GGA-PBEsol gives the band of the O-H stretch of OH bonded to Zr (the 2nd highest in wavenumber of 3 such; one mode per cell) at the reacting site before the step Zr-O-H* + HfCl4 → Zr-O-HfCl3* + HCl (earlier: ZrCl4 binds at O-H and loses Cl as HCl, then H2O replaces the grafted group's Cl with OH, releasing HCl (three times)) on α-cristobalite SiO2(101) with 4.9 single silanols per nm² (1.6 nm² cell) (remark: not checked against measurements) an IR band intensity per simulation cell (electric field along the surface normal) of 0.5 km/mol.